Calculated properties

GaAl3As2Sb2 (Pm) / PBE+D3 / bulk modulus: 58 GPa
magnesium zinc oxide (Mg$_4$ZnO$_5$) (Immm, no. 71) / rigid-ion Morse (force field) / volume: 9.4 Å³ per atom
Ga$_3$PAsSb (P3m1, no. 156) / GGA-PBEsol / volume: 23.7 Å³ per atom
B1 ZrN(0 0 1), 6.8 Å film / MACE-MPA-0 (machine-learned potential) / surface energy: 1.42 J/m²
titanium tungsten germanide (Ti$_9$WGe$_6$) (Amm2, no. 38), W$_\text{Ti}^{0}$ defect (site 4 of 4), 32-atom cell / GGA-PBE / density of states within about 0.4 eV of the Fermi level: 0.823 states/eV per atom
tantalum molybdenum nitride (TaMoN$_2$) (P$\bar{3}$m1, no. 164), Sn$_\text{Mo}$ defect (site 1 of 2), 1 in 8 / vdW-DF-cx (remark: doubtful: it includes the strain energy of another functional's geometry) / substitution energy: 4.67 eV
α-cristobalite GeO$_2$, Sb$_\text{Ge}$ defect, 1 in 8 / HSE06@PBE / calculated widest gap near the Fermi level: 2.228 eV / calculated gap between filled and empty levels: 1.445 eV / net spin moment of the cell: 1 μB / largest spin moment on one atom: 0.181 μB; vs measured: undoped GeO2 (rutile, P42/mnm): band gap 4.68 eV
sodium magnesium oxide (Na$_6$MgO$_4$) (P6$_3$mc, no. 186), N$_\text{O}$ defect (6-fold site), 1 in 16 / GGA-PBE / net spin moment of the cell: 1 μB / largest spin moment on one atom: 0.619 μB
Ga$_8$P$_6$AsSb (Cm, no. 8) / GFN1-xTB (tight binding) / volume: 23.4 Å³ per atom
TiGeSi(0 0 1) (C2/c, no. 15), 10.9 Å film / SevenNet-l3i5 (machine-learned potential) / surface energy: 1.43 J/m²
intermetallic LiZn$_5$ (P$\bar{6}$2m, no. 189) / GGA-PBE (remark: doubtful: the cell and its end members may not have kept one structure) / energy of mixing from Li and Zn in the P63/mmc structure: -120.1 meV/atom
intermetallic Nb$_2$W$_5$ (C2/m, no. 12) / GGA-PBEsol / lattice constant a: 9.541 Å / lattice constant b: 4.499 Å / lattice constant c: 5.277 Å / density: 16.28 g/cm³ / mean distance to the nearest neighbour: 2.745 Å / β of the conventional cell: 95.84 °